First-principles data

- IrSnTe4 in P2/m: BEEF-vdW formation energy per atom -0.2 eV per atom